{"compound": "IrCo₂Ni", "space_group": "P4/mmm", "method": "DFT (r2SCAN)", "formation energy [eV/atom]": 0.0}
{"compound": "Ni2AuZn", "space_group": "Pmmn", "method": "hybrid DFT (HSE06)", "remark": "doubtful: it includes the strain energy of another functional's geometry", "formation energy [eV/atom]": 0.0}
{"compound": "Sc₆MnBi₂", "space_group": "P-62m", "method": "DFT-PBEsol", "formation energy [eV/atom]": -0.5}
{"compound": "Hf₄Si₃Ge", "space_group": "Pm-3m", "method": "MS2", "remark": "doubtful: it includes the strain energy of another functional's geometry", "formation energy [eV/atom]": -0.5}